Calculated properties

Crystal, Theory, Remark, Result
Bi4Se3(0001) [R-3m]/LaAlO3(110) [Pm-3m] Schottky contact, r2SCAN+rVV10 with HSE06 band edges, this method failed a lab check: a barrier's change between two metals on one substrate, n-type SBH 2.04 eV; p-type SBH 2.83 eV
"Zn0.3125Cd0.6875Se/Cd0.75Mg0.25S0.8125Se0.125Te0.0625 interface, pseudomorphic on InP(001)", HSE06+SOC, -, conduction band offset (Cd0.75Mg0.25S0.8125Se0.125Te0.0625 relative to Zn0.3125Cd0.6875Se) 0.196 eV; valence band offset (Zn0.3125Cd0.6875Se relative to Cd0.75Mg0.25S0.8125Se0.125Te0.0625) 0.421 eV; calculated band gap of Zn0.3125Cd0.6875Se 1.56 eV; calculated band gap of Cd0.75Mg0.25S0.8125Se0.125Te0.0625 2.17 eV
"ZrTe(10-10) [P-6m2]/As2S3(010) [P21/c] Schottky contact, lattice match 2", r2SCAN+rVV10 with HSE06 band edges, this method failed a lab check: a barrier's change between two metals on one substrate, n-type SBH 1.14 eV; p-type SBH 1.57 eV
monolayer CdBr2 stacked on monolayer In2Se3-down, r2SCAN+rVV10 with HSE06 band edges, this method failed a lab check: barrier for holes, valence band offset (In2Se3-down relative to CdBr2) 2.41 eV
orthorhombic copper cadmium germanium sulfide, r2SCAN+rVV10, -, net magnetization 0.0 Bohr magnetons per atom
CuTe(001) [Pmmn] deposited on MnPt(001) [P4/mmm], r2SCAN+rVV10, -, work of interfacial separation 1.45 J/m^2; minimum atom–atom distance between film and substrate 2.61 Å; contact potential difference 0.235 eV
SrO2(001) [I4/mmm] deposited on Sm2O2S(0001) [P-3m1], r2SCAN+rVV10, -, work of interfacial separation 0.780 J/m^2; minimum atom–atom distance between film and substrate 2.57 Å; interface dipole (ID) -0.444 eV
CaSe(100) [Fm-3m] deposited on CuCrO2(1-102) [R-3m], r2SCAN+rVV10, -, work of interfacial separation 0.637 J/m^2; minimum atom–atom distance between film and substrate 2.60 Å; interface dipole (ID) -0.439 eV